DFT results

Pd₂YZn in P4/mmm, no. 123; HSE; mean density of states in a window of roughly ±0.2 eV centred on E_F: 0.240 states/eV per atom; Fermi-surface average of v_F: 8.754 10⁵ m/s; shear modulus (VRH average): 36.72 GPa; Young's modulus (Voigt–Reuss–Hill average): 98.84 GPa; elastic stiffness coefficient c11: 137.4 GPa; elastic stiffness coefficient c12: 91.83 GPa
RhCa₂ in Fm-3m, no. 225; HSE; mean density of states in a window of roughly ±0.2 eV centred on E_F: 0.605 states/eV per atom; Fermi-surface average of v_F: 5.299 10⁵ m/s